Calculated properties

* CsLaO2 in P6_3/mmc: r²SCAN ε(0) 20
* B2CaHfO6 in R-3c: r²SCAN ε(0) 10
* AuCaPSr in F-43m: GGA-PBEsol (remark: doubtful) ε(0) 52
* CsK3O6Pb4 in R3: r²SCAN ε(0) 9
* BrClO4Pb2Sb2 in Amm2: GGA-PBEsol ε(0) 27
* Br6KNaPb2 in R3, +1.6% uniaxial strain along [1-100]: GGA-PBEsol ε(0) 16
* AlNaSe2 in C2, +2.4% uniaxial strain along [010], other dimensions held: r²SCAN ε(0) 5
* B1 silver monochloride: r²SCAN ε(0) 11; vs measured: static permittivity = 12.3 (at 2 MHz)